We ran GFN1-xTB (tight binding) on ordered CuI₀.₅Cl₀.₅ (space group P4̄m2) (remark: doubtful: the cell and its end members may not have kept one structure) and found that its excess enthalpy over a mechanical mixture of F4̄3m CuI and F4̄3m CuCl is 18.03 meV atom⁻¹.